crystal & symmetry & theory & result \\
\hline
monoclinic ordered CsSe$_{0.5}$S$_{0.5}$ & No. 14 & HSE06 & calculated smallest direct band-gap energy E$_{g}$,dir 2.93 eV; calculated band gap in the presence of spin-orbit coupling 2.77 eV \\
(H3O)CF3SO3 & P21/c & HSE06 & calculated smallest direct band-gap energy E$_{g}$,dir 8.61 eV; calculated band gap in the presence of spin-orbit coupling 8.61 eV \\
tetragonal GeMnNa$_{2}$Se$_{4}$ & No. 82 & HSE06 & calculated smallest direct band-gap energy E$_{g}$,dir 2.32 eV \\
monoclinic BeF$_{6}$HgRb & No. 5 & HSE06 & calculated smallest direct band-gap energy E$_{g}$,dir 2.05 eV; calculated band gap in the presence of spin-orbit coupling 1.92 eV \\
UNaRbCl$_{6}$ & P-31c & HSE06 & calculated smallest direct band-gap energy E$_{g}$,dir 3.33 eV \\
monoclinic Cl$_{5}$FeGa & No. 15 & HSE06 & calculated smallest direct band-gap energy E$_{g}$,dir 4.02 eV \\
tetragonal Li$_{2}$NaS$_{4}$U & No. 119 & HSE06 & calculated smallest direct band-gap energy E$_{g}$,dir 2.26 eV \\
trigonal CsGaMo$_{2}$O$_{8}$ & No. 164 & HSE06 & calculated smallest direct band-gap energy E$_{g}$,dir 5.63 eV; calculated band gap in the presence of spin-orbit coupling 5.57 eV \\